First-principles data

With DFT-r2SCAN, we obtain for K3B2Ta2NbO12 (space group Amm2) a density ρ of 4.959 g/cc, an average nearest-neighbor distance of 1.841 Å, a cell length a of 3.906 Å, a lattice parameter b of 15.28 Å, a unit-cell edge length c of 8.818 Å and a mean nearest-neighbour (NN) distance of tantalum for a coordination number of 6 of 1.978 Å.
Calculations on Ta3As2P (space group No. 63) with DFT-PBEsol yield a density ρ of 12.16 g/cc, an average nearest-neighbor distance of 2.553 Å, a cell length a of 9.984 Å, a lattice parameter b of 5.748 Å, a unit-cell edge length c of 6.888 Å and a mean nearest-neighbour (NN) distance of arsenic for a coordination number of 6 of 2.601 Å.
With DFT-PBE, we obtain for Li8Se3S (space group No. 221) a density ρ of 2.584 g/cc, an average nearest-neighbor distance of 2.537 Å, a cell length a of 5.930 Å, a mean nearest-neighbour (NN) distance of sulfur for a coordination number of 8 of 2.521 Å and a mean nearest-neighbour (NN) distance of selenium for a coordination number of 8 of 2.584 Å.
With DFT-r2SCAN, we obtain for HfScW2VMo (space group No. 8) a density ρ of 11.55 g/cc, an average nearest-neighbor distance of 2.792 Å, a cell length a of 9.174 Å, a lattice parameter b of 5.356 Å, a unit-cell edge length c of 5.261 Å and a lattice parameter β (conventional cell) of 124.8 deg.
Calculations on CuAu-ordered Ga2SbAs (space group No. 115) with DFT-PBEsol yield a density ρ of 5.459 g/cc, an average nearest-neighbor distance of 2.523 Å, a mean nearest-neighbour (NN) distance of arsenic for a coordination number of 4 of 2.493 Å and a mean nearest-neighbour (NN) distance of antimony for a coordination number of 4 of 2.612 Å.
Calculations on SnPbO2 (space group No. 99) with PBE+D3(BJ) yield a density ρ of 7.946 g/cc, an average nearest-neighbor distance of 2.255 Å, a mean nearest-neighbour (NN) distance of lead for a coordination number of 4 of 2.362 Å and a mean nearest-neighbour (NN) distance of tin for a coordination number of 4 of 2.219 Å.
Calculations on KTaO3 (KTO) (space group No. 12) with DFT-PBEsol yield a density ρ of 5.666 g/cc, an average nearest-neighbor distance of 2.060 Å, a cell length a of 9.589 Å, a lattice parameter b of 8.451 Å, a unit-cell edge length c of 7.784 Å and a lattice parameter β (conventional cell) of 94.96 deg. As measured, KTaO3 (cubic, Pm-3m) has a density of 7.015 g/cm³ (single crystal).
With DFT-PBE, we obtain for Bi2FeRuO6 (space group R3) a density ρ of 8.670 g/cc, an average nearest-neighbor distance of 2.089 Å, a cell length a of 5.661 Å, a unit-cell edge length c of 13.89 Å, a mean nearest-neighbour (NN) distance of ruthenium for a coordination number of 6 of 2.049 Å and a mean nearest-neighbour (NN) distance of iron for a coordination number of 6 of 2.087 Å.
Calculations on Sn3Ge3C2 (space group No. 160) with DFT-PBEsol yield a density ρ of 5.920 g/cc, an average nearest-neighbor distance of 2.004 Å, a cell length a of 7.756 Å, a unit-cell edge length c of 9.659 Å, a mean nearest-neighbor distance dNN(C) of 1.387 Å and a mean nearest-neighbor distance dNN(Ge) of 2.144 Å.
With rVV10, we obtain for Sb2Ge2Se5 (space group P-3m1) a density ρ of 5.512 g/cc, an average nearest-neighbor distance of 2.854 Å, a cell length a of 4.094 Å, a unit-cell edge length c of 16.27 Å and a mean nearest-neighbour (NN) distance of antimony for a coordination number of 6 of 2.952 Å.
Calculations on Bi4Sb4S6Te5Se (space group No. 6) with r2SCAN+D3(BJ) yield a density ρ of 6.438 g/cc, an average nearest-neighbor distance of 2.886 Å, a cell length a of 7.141 Å, a lattice parameter b of 4.123 Å, a unit-cell edge length c of 19.70 Å and a lattice parameter β (conventional cell) of 97.00 deg.
With DFT-r2SCAN, we obtain for Sc6AlInN8 (space group No. 25) a density ρ of 4.828 g/cc, an average nearest-neighbor distance of 2.204 Å, a cell length a of 3.158 Å, a lattice parameter b of 4.503 Å, a unit-cell edge length c of 12.67 Å and a mean nearest-neighbour (NN) distance of indium for a coordination number of 6 of 2.313 Å.
Calculations on MgZn3Sn2O8 (space group Pm) with DFT-PBE yield a density ρ of 5.793 g/cc, an average nearest-neighbor distance of 1.978 Å, a cell length a of 5.264 Å, a lattice parameter b of 3.276 Å, a unit-cell edge length c of 9.738 Å and a lattice parameter β (conventional cell) of 90.91 deg.
Calculations on Cs3Mg3BrCl8 (space group No. 8) with DFT-r2SCAN yield a density ρ of 3.305 g/cc, an average nearest-neighbor distance of 2.735 Å, a cell length a of 12.67 Å, a lattice parameter b of 7.303 Å, a unit-cell edge length c of 9.997 Å and a lattice parameter β (conventional cell) of 114.9 deg.
Calculations on Ga2ScAlO6 (space group No. 1) with DFT-PBEsol yield a density ρ of 4.733 g/cc, an average nearest-neighbor distance of 1.856 Å, a cell length a of 6.159 Å, a lattice parameter b of 6.330 Å, a unit-cell edge length c of 6.651 Å and a mean nearest-neighbour (NN) distance of aluminum for a coordination number of 4 of 1.840 Å.
Calculations on HfTi2ZrO8 (space group No. 38) with DFT-PBEsol yield a density ρ of 6.607 g/cc, an average nearest-neighbor distance of 1.983 Å, a cell length a of 3.477 Å, a lattice parameter b of 6.956 Å, a unit-cell edge length c of 10.26 Å and a mean nearest-neighbour (NN) distance of hafnium for a coordination number of 8 of 2.208 Å.